r2SCAN+rVV10 predicts that a (211̄)-oriented surface of F16 Hg1 O16 P8 Tc1 Tl6 (C2/m) (remark: perhaps lowered by a distortion) has a specific surface energy of 0.2 J/m^2.
r2SCAN gives the (011) surface of PbBe3O4 (Ama2) a specific surface energy of 1.0 J/m^2.
r2SCAN+rVV10 predicts that a (100)-oriented surface of Bi1 K2 Se3 Tl1 (P2₁3) has a specific surface energy of 0.3 J/m^2.
r2SCAN predicts that the (0001) surface of ZnGeO3 (P3112) has a specific surface energy of 0.6 J/m^2.
r2SCAN predicts that a (101̄0)-oriented surface of Ba3 O9 Ru2 Sr1 (P6₃/mmc) has a specific surface energy of 0.9 J/m^2.
r2SCAN+rVV10 predicts that a (310)-oriented surface of Mg2 O4 Si1 (Fd3̄m) has a specific surface energy of 2.0 J/m^2.
r2SCAN predicts that the (011) surface of K2UW2O10 (Pnma) has a specific surface energy of 0.4 J/m^2.
r2SCAN+rVV10 gives the (100) surface of RbReO4 (Pnma) a specific surface energy of 0.4 J/m^2.
r2SCAN gives the (010) surface of Ti3TaN2 (Cmcm) a specific surface energy of 2.7 J/m^2.
r2SCAN gives a (310)-oriented surface of Be3 Cd1 Te4 (P4̄3m) (remark: perhaps lowered by a distortion) a specific surface energy of 0.5 J/m^2.
r2SCAN gives a (113̄)-oriented surface of N17 O7 Zr16 (P1) a specific surface energy of 1.3 J/m^2.
r2SCAN gives a (011̄)-oriented surface of Hf1 O18 V11 (P1) a specific surface energy of 1.6 J/m^2.
r2SCAN+rVV10 predicts that the (102) surface of BaBe2As2 (I4/mmm) has a specific surface energy of 0.7 J/m^2.
r2SCAN predicts that the (12-32) surface of Ba4Zn4Ge19 (R3c) (remark: may be polar) has a specific surface energy of 0.8 J/m^2.
r2SCAN predicts that a (111)-oriented surface of Pt1 Si2 (Fm3̄m) has a specific surface energy of 0.8 J/m^2.
r2SCAN+rVV10 gives a (101)-oriented surface of Ga4 Rh3 (P4/mmm) a specific surface energy of 1.6 J/m^2.
r2SCAN predicts that a (112̄0)-oriented surface of La3 Mg3 Ni2 Zn1 (P6̄2m) (without spin polarization) has a specific surface energy of 0.9 J/m^2.
r2SCAN+rVV10 gives a (101̄7)-oriented surface of Bi1 Li1 Se1 Te1 (R3m) a specific surface energy of 0.4 J/m^2.
r2SCAN gives a (001)-oriented surface of Hf4 N5 Ta1 (I4/m) a specific surface energy of 1.6 J/m^2.
r2SCAN gives a (111̄)-oriented surface of Ge1 S6 Zn4 (Cc) a specific surface energy of 0.4 J/m^2.
r2SCAN+D3 gives a (011)-oriented surface of Li2 S4 Sn1 Zr1 (P2/c) a specific surface energy of 0.5 J/m^2.
r2SCAN gives a (010)-oriented surface of B7 Sc2 W5 (Cmcm) a specific surface energy of 3.0 J/m^2.
r2SCAN gives a (110)-oriented surface of Cs2 F1 H5 Rb1 Y1 (I4mm) a specific surface energy of 0.2 J/m^2.
r2SCAN predicts that the (10-13) surface of GaRe2O6 (P-31m) has a specific surface energy of 1.1 J/m^2.